Simulation summary

[HSE06+D3] hexagonal LaFBr₂ (P6₃/mmc), uniaxial ε_[112̄0] = +1.5%, ε_⊥ = 0: mean distance to the nearest neighbour = 2.767 Å, shortest distance from F to its first shell of neighbours = 2.427 Å, longest distance from F to its first shell of neighbours = 2.456 Å